* rutile titania, (Ga<sub>Ti</sub>–H<sub>i</sub>) defect complex, charge 0, C1 symmetry, local vibrational mode: the highest of 2, mainly a stretch of O-H: r²SCAN (remark: the perfect host has unstable modes in r2SCAN) harmonic wavenumber ν̃ 3538 cm^-1, wavenumber ν̃ in the harmonic approximation for ²H on the defect's H site 2574 cm^-1, harmonic wavenumber after ¹⁶O → ¹⁸O isotopic substitution of one oxygen atom 0.98 Å from the defect's hydrogen 3527 cm^-1
* amorphous ternary oxide containing indium and zinc in a mole ratio of 2 to 1, O atom (neighbours Zn at 1.97 Å (which has 4 O), Zn at 1.97 Å (4 O), In at 2.17 Å (6 O), In at 2.30 Å (6 O)), no defects, quench #2, broadening = 1 eV, energy calibrated to expt. ZnO peak: r²SCAN with half a core hole (remark: not checked against measurements; a learned potential made the glass) cross section at the 1st of 3 maxima in the O K-edge NEXAFS spectrum 1.32 Mb, σ<sub>abs</sub> at O K-edge peak 2 of 3 0.87 Mb, O K-edge NEXAFS cross section at the 3rd of 3 maxima 0.51 Mb
* zirconium mononitride (#225), pulled along [111] under a steady isostatic pressure of 4 GPa, otherwise free to deform, stress and strain zeroed after pressurization: r²SCAN (remark: past the first instability in r2SCAN) interatomic distance of the most elongated Zr-N neighbor pair at 37.5% strain in tension 2.537 angstrom, interatomic distance of the most elongated Zr-N neighbor pair at 40% strain in tension 2.560 angstrom, interatomic distance of the most elongated Zr-N neighbor pair at 42.5% strain in tension 2.582 angstrom, interatomic distance of the most elongated Zr-N neighbor pair at 45% strain in tension 2.604 angstrom, interatomic distance of the most elongated Zr-N neighbor pair at 47.5% strain in tension 2.623 angstrom
* tungsten mononitride (#221), Pd impurity, element-rich limits at μ<sub>i</sub> = μ<sub>i</sub>(pure element) or where a vacancy formation energy reaches zero, other compounds neglected: PBEsol on r²SCAN geometries (remark: not checked against measurements) equilibrium E<sub>a</sub> for interstitial diffusion from the ground-state site, W-rich 4.74 eV, equilibrium E<sub>a</sub> for interstitial diffusion from the ground-state site, N-rich 5.50 eV